DFT results

fluorite-type purple plague
functional: hybrid DFT (HSE06)
density of states within about 0.4 eV of the Fermi level: 0.251 states/eV per atom

Sr2IrPdO6 (space group P-1)
functional: hybrid DFT (HSE06)
density of states within about 0.4 eV of the Fermi level: 0.006 states/eV per atom
largest spin moment on one atom: 1.340 μB

Ni2AgCuAl6 (space group P3m1), neutral Ni vacancy (site 1 of 2), 40-atom cell, from the pure elements
functional: DFT (LDA)
remark: doubtful: it includes the strain energy of another functional's geometry
defect formation energy: 2.06 eV

Cs3K2AgSb2 (space group R-3m), Cd substituting for Ag, 1 in 4
functional: DFT (r2SCAN)
remark: doubtful: the moment doesn't fit the electron count, so bands are partly filled on this k-mesh
net spin moment of the cell: 0.750 μB
largest spin moment on one atom: 0.073 μB

MgRh2PdB (space group P4/mmm)
functional: DFT (r2SCAN)
lattice constant a: 4.083 Å
lattice constant c: 4.125 Å

Fe5AlSi4 (space group P4/mmm)
functional: BEEF-vdW
density of states within about 0.2 eV of the Fermi level: 0.296 states/eV per atom

LaCrP2O8 (space group P-3), neutral V_P defect, 36-atom cell, from the pure elements
functional: DFT-PBEsol
remark: doubtful: two programs disagree under PBEsol
defect formation energy: 8.41 eV

tantalum dioxide (TaO2) (space group I4_1/a), Sc_Ta defect, 1 in 8
functional: r2SCAN+rVV10
remark: doubtful: it includes the strain energy of another functional's geometry
substitution energy: -2.94 eV